Computed values

When orthorhombic Ni2PtCo3Fe2 [Pmm2] is calculated with EAM (force field), the G_VRH is 54.56 GPa, the Hill-averaged Young's modulus is 148.1 GPa, the Poisson's ratio (Hill) is 0.357, the longitudinal wave velocity of the polycrystalline aggregate is 4.740 km/s, the polycrystalline transverse sound velocity is 2.234 km/s and the Debye characteristic temperature from elastic data is 332.5 K.
When cubic SnCoIrMn [F-43m] is calculated with MACE-MPA-0 (machine-learned potential), the G_VRH is 44.81 GPa, the Hill-averaged Young's modulus is 124.5 GPa, the C11 is 202.0 GPa, the C12 is 181.5 GPa, the C44 is 105.2 GPa and the Poisson's ratio (Hill) is 0.390.
When trigonal TaZr3Ge2 [P-3m1] is calculated with PET-OMat-S (machine-learned potential) (remark: without LO-TO splitting), the ω_max(Γ) is 237 cm-1.
We ran LDA (VWN) on monoclinic Ni2Pt5Co2Fe [P2/m] and found that its density of states within about 0.2 eV of the Fermi energy is 1.143 states/eV per atom, its DOS spin polarization near E_F is -49.37 % and its largest on-site spin moment is 2.873 Bohr magnetons.
We ran r2SCAN on ReSnTeS2Se [Cm] (+3% biaxial strain in the (010) plane) and found that its atomic volume is 26.1 Å³ per atom.
We ran r2SCAN on trigonal Sn2CuCo9 [P-3m1] and found that its calculated VBM–CBM gap is 0.00 eV.
When hexagonal In2Al2BaO7 [P63/m] (under an applied pressure of 4.5 GPa) is calculated with HSEsol, the electron effective mass m* is 0.37 m₀.
When BaNiO2 [P3121] (spins up-up-down) is calculated with mBEEF, the largest on-site spin moment is 1.532 Bohr magnetons.
When monoclinic CI4 [C2/c] (under an applied pressure of 8 GPa) is calculated with HSE06+D3, the calculated smallest direct gap is 1.722 eV.
When orthorhombic AlPbZnZr [Pmmm] (-1.6% (001) biaxial strain) is calculated with r2SCAN, the unit-cell parameter a is 4.115 angstrom, the b lattice parameter is 4.124 angstrom, the lattice parameter c is 4.565 angstrom, the ρ is 8.376 g/cm^3, the avg. NN distance r_NN is 2.913 angstrom and the minimum first-shell distance around Pb is 2.913 angstrom.
We ran LDA on orthorhombic Ga2S2ClI [Pmm2] and found that its calculated smallest direct gap is 0.761 eV.
We ran PET-OMat-S (machine-learned potential) on In2Al5As4P3 [R3m] (at 2 GPa) and found that its atomic volume is 23.2 Å³ per atom.
When Cs2H2SSe [P-1] (at 1.5 GPa) is calculated with r2SCAN, the atomic volume is 26.4 Å³ per atom.
When monoclinic NiCoZr2Si2 [C2/m] is calculated with PBEsol, the lowest zone-center optical phonon frequency (negative if imaginary) is 161.1 cm-1.
We ran HISS on triclinic C2H7N3O2 [P-1] and found that its electron effective mass m* is 3.00 m₀.
When tetragonal ZrFeF6 [P4/mmm] (P4/mmm ordered phase, 33% dissimilar pairs) is calculated with PBEsol, the calculated VBM–CBM gap is 0.00 eV.